Computed values

[r²SCAN] BeLuC (P4_2/mmc, no. 131): ΔE_f = -0.35 eV per atom
[r²SCAN] AgNa2F4 (Cmce, no. 64): ΔE_f = -2.13 eV per atom
[PBE] InMg4Ca4Ba (P4/m, no. 83): ΔE_f = -0.16 eV per atom
[r²SCAN+rVV10] MnBiO2F2 (C2/c, no. 15): ΔE_f = -2.24 eV per atom
[r²SCAN] HfScNaO4 (Cmc2_1, no. 36): ΔE_f = -3.34 eV per atom
[r²SCAN+rVV10] Ta2I7Br (Cm): ΔE_f = -0.58 eV per atom
[PBE] Co2BaN2 (I4/mcm, no. 140): ΔE_f = -0.38 eV per atom
[r²SCAN+U] Pd2Mn3F10 (Pbcn, no. 60): ΔE_f = -2.34 eV per atom
[r²SCAN+U+rVV10] ThFeI5Br (P1, no. 1): ΔE_f = -1.09 eV per atom
[r²SCAN] KNiIO6 (P312): ΔE_f = -0.86 eV per atom
[r²SCAN] Mo2InCuO8 (R-3, no. 148): ΔE_f = -1.82 eV per atom
[r²SCAN] ZnNa2S2 (Ibam, no. 72): ΔE_f = -1.17 eV per atom
[r²SCAN] PtNiHf2 (Pmma, no. 51): ΔE_f = -0.83 eV per atom
[r²SCAN] Os7La2 (R-3m, no. 166), treated as non-magnetic: ΔE_f = 0.19 eV per atom
[r²SCAN] Be11Cu6Zr2 (R3m, no. 160): ΔE_f = -0.18 eV per atom
[r²SCAN] Mg2Ni3P (R-3m): ΔE_f = -0.48 eV per atom
[HSEsol] cesium platinide (Cs2Pt) (P6_3/mmc, no. 194): ΔE_f = 0.02 eV per atom
[PBE] lanthanum metaborate (LaB3O6) (P2_1, no. 4): ΔE_f = -2.73 eV per atom
[HSE06] LuCaNaF6 (P3, no. 143): ΔE_f = -3.89 eV per atom
[r²SCAN+D4] zirconium pentatelluride (ZrTe5) (Cmcm, no. 63): ΔE_f = -0.58 eV per atom
[r²SCAN] La2Ni2I (P2/m): ΔE_f = -0.70 eV per atom
[r²SCAN] Bi2Sn3Pt4 (P6_3/mmc, no. 194): ΔE_f = -0.45 eV per atom
[r²SCAN+rVV10] KRbCsTe3 (Amm2, no. 38): ΔE_f = -1.01 eV per atom
[r²SCAN] titanium pyroarsenate (TiAs2O7) (C2/c, no. 15): ΔE_f = -1.89 eV per atom